Simulation summary

| Compound | Symmetry | System | Method | Remark | Result |
|---|---|---|---|---|---|
| ordered Sn0.1Si0.9 | Cm | neutral Si vacancy defect (VSi) (site 5 of 9), 30-atom simulation cell, Si-rich chemical potentials | SevenNet-0 (machine-learned potential) | - | formation energy 2.30 eV |
| bismuth tellurium iodide (BiTeI) | P3m1 | sheet, 2 monolayers | PBE+D3(BJ) | doubtful | CBM depth below vacuum 3.84 eV |
| WMoSe4 | P-3m1 | neutral W interstitial, 36-atom cell | DFT-LDA | - | maximum atom-resolved spin moment 0.000 μB |
| Bi2TiMoO8 | C2 | neutral Ti antisite on the Bi site (TiBi) (site 2 of 2), 24-atom supercell | RPBE | - | net magnetic moment of the simulation cell (spin only) 1 μB; maximum atom-resolved spin moment 0.539 μB |
| Zn5SSe2Te2 | Cm | - | PET-OMat-S (machine-learned potential) | - | incompressibility 51 GPa |
| Te11Se | P1 | neutral Te vacancy defect (VTe) (site 4 of 6), 36-atom simulation cell, Te-rich chemical potentials | PBE+D4 | doubtful: it includes the strain energy of another functional's geometry | formation energy 1.13 eV |
| HgMgSeTe | R3m | (11-20) slab, 6.7 Å slab | PBE+D3(BJ) | - | theoretical smallest direct gap 1.663 eV |
| TiPt3SSe7 | Pm | neutral Ti-on-Se antisite (site 7 of 7), 24-atom cell | PBE+D3(BJ) | - | D(E) averaged from about 0.4 eV below to about 0.4 eV above E_F 0.301 states/eV per atom |
| ordered Bi2Te0.25Se0.75 | P3m1 | Bi-site Sn (SnBi) (site 6 of 8), 1/32 substitution | DFT-LDA | - | D(E) averaged from about 0.4 eV below to about 0.4 eV above E_F 0.462 states/eV per atom |
| potassium tetrathioantimonate (K3SbS4) | I-43m | (001) slab, 11.5 Å slab | PET-OMAD-S (machine-learned potential) | - | surface energy 0.23 J/m^2 |
| ordered ZnS0.5Se0.5 | R3m | (11-20) slab, 7.8 Å slab | GGA-PBEsol | - | ionization potential (IP) 5.87 eV |
| PbGe | F-43m | - | GGA-PBEsol | - | D(E) averaged from about 0.4 eV below to about 0.4 eV above E_F 0.181 states/eV per atom; highest phonon frequency at q = 0 for the cell used in the calculation 182.9 cm-1 |